DFT results

the gas-phase reaction [Sc(vinyl)3]2 → 2 Sc(vinyl)3 by r²SCAN-D4//PBE0-D3(BJ) (remark: not checked against measurements) -> dissociation enthalpy at 298 K 172.4 kJ/mol
gas-phase reaction [MoOF4]2 → 2 MoOF4 by r²SCAN-D4//PBE0-D3(BJ) (remark: not checked against measurements) -> dissociation enthalpy at 298 K 53.6 kJ/mol
gas-phase reaction [WOCl4]2 → 2 WOCl4 by CCSD(T)//PBE0-D3(BJ) (remark: not checked against measurements) -> dissociation enthalpy at 298 K 45.2 kJ/mol
gas-phase reaction [Zn(NH2)2]2 → 2 Zn(NH2)2 by CCSD(T)//PBE0-D3(BJ) (remark: not checked against measurements) -> dissociation enthalpy at 298 K 151.0 kJ/mol
gas-phase reaction [LuCl3]2 → 2 LuCl3 by ωB97M(2)//PBE0-D3(BJ) (remark: not checked against measurements) -> dissociation enthalpy at 298 K 228.8 kJ/mol
gas-phase reaction [ZnH(OH)]2 → 2 ZnH(OH) by ωB97M(2)//PBE0-D3(BJ) (remark: not checked against measurements) -> dissociation enthalpy at 298 K 154.5 kJ/mol
the gas-phase reaction W2Br10 → 2 WBr5 by r²SCAN-D4//PBE0-D3(BJ) (remark: not checked against measurements; spin-orbit coupling is treated only roughly; a ground state's spin is unsure) -> dissociation enthalpy at 298 K 49.4 kJ/mol
gas-phase reaction [Cu(NH2)]2 → 2 Cu(NH2) by CCSD(T)//PBE0-D3(BJ) (remark: not checked against measurements) -> dissociation enthalpy at 298 K 257.6 kJ/mol
gas-phase reaction [Ga(vinyl)3]2 → 2 Ga(vinyl)3 by ωB97M-V//PBE0-D3(BJ) (remark: not checked against measurements; the dimer is a loose pair) -> dissociation enthalpy at 298 K 62.0 kJ/mol, Gibbs energy of reaction at 298 K and 1 bar 8 kJ/mol, Gibbs energy of reaction at 500 K and 1 bar -30 kJ/mol, Gibbs energy of reaction at 700 K and 1 bar -67 kJ/mol
gas-phase reaction [BMe2I]2 → 2 BMe2I by CCSD(T)//PBE0-D3(BJ) (remark: not checked against measurements) -> dissociation enthalpy at 298 K 12.7 kJ/mol
the gas-phase reaction [Zn(SMe)2]2 → 2 Zn(SMe)2 by r²SCAN-D4//PBE0-D3(BJ) (remark: not checked against measurements) -> dissociation enthalpy at 298 K 137.8 kJ/mol
the gas-phase reaction [GaH2(OMe)]2 → 2 GaH2(OMe) by r²SCAN-D4//PBE0-D3(BJ) (remark: not checked against measurements) -> dissociation enthalpy at 298 K 188.6 kJ/mol
gas-phase reaction [Cu(Me-amd)]2 → 2 Cu(Me-amd), Me-amd: N,N'-dimethylacetamidinato by CCSD(T)//PBE0-D3(BJ) (remark: not checked against measurements) -> dissociation enthalpy at 298 K 439.9 kJ/mol
gas-phase reaction Al2(CH3CH(CH2)CH3)6 → 2 Al(CH3CH(CH2)CH3)3 by ωB97M(2)//PBE0-D3(BJ) (remark: not checked against measurements) -> dissociation enthalpy at 298 K 67.9 kJ/mol
the gas-phase reaction [BiI3]2 → 2 BiI3 by r²SCAN-D4//PBE0-D3(BJ) (remark: not checked against measurements) -> dissociation enthalpy at 298 K 41.6 kJ/mol
gas-phase reaction Hf2F8 → 2 HfF4 by rev-vdW-DF2//PBE0-D3(BJ) (remark: not checked against measurements) -> dissociation enthalpy at 298 K 74.5 kJ/mol
the gas-phase reaction [Zr(NEtMe)4]2 → 2 Zr(NEtMe)4 by PBE0-D3(BJ) (remark: not checked against measurements) -> dissociation enthalpy at 298 K 58.1 kJ/mol, reaction entropy at 298 K and 1 bar 290 J/(mol K)
gas-phase reaction Mo2Cl10 → 2 MoCl5 by rev-vdW-DF2//PBE0-D3(BJ) (remark: not checked against measurements; a ground state's spin is unsure) -> dissociation enthalpy at 298 K 49.0 kJ/mol
the gas-phase reaction [ZnCl(OEt)]2 → 2 ZnCl(OEt) by ωB97M-V//PBE0-D3(BJ) (remark: not checked against measurements) -> dissociation enthalpy at 298 K 188.4 kJ/mol, Gibbs energy of reaction at 298 K and 1 bar 132 kJ/mol, Gibbs energy of reaction at 500 K and 1 bar 91 kJ/mol, Gibbs energy of reaction at 700 K and 1 bar 50 kJ/mol
gas-phase reaction [La(NCO)3]2 → 2 La(NCO)3 by CCSD(T)//PBE0-D3(BJ) (remark: not checked against measurements; the dimer is a loose pair) -> dissociation enthalpy at 298 K 318.8 kJ/mol
the gas-phase reaction [GaPh3]2 → 2 GaPh3 by ωB97M(2)//PBE0-D3(BJ) (remark: not checked against measurements; the dimer is a loose pair) -> dissociation enthalpy at 298 K 66.1 kJ/mol
gas-phase reaction [SnMe2]2 → 2 SnMe2 by r²SCAN-D4//PBE0-D3(BJ) -> dissociation enthalpy at 298 K 123.9 kJ/mol
gas-phase reaction [HfBr4]2 → 2 HfBr4 by ωB97M-V//PBE0-D3(BJ) (remark: not checked against measurements) -> dissociation enthalpy at 298 K 28.4 kJ/mol, Gibbs energy of reaction at 298 K and 1 bar -17 kJ/mol, Gibbs energy of reaction at 500 K and 1 bar -50 kJ/mol, Gibbs energy of reaction at 700 K and 1 bar -84 kJ/mol
gas-phase reaction Zr2Cl8 → 2 ZrCl4 by r²SCAN-D4//PBE0-D3(BJ) (remark: not checked against measurements) -> dissociation enthalpy at 298 K 35.3 kJ/mol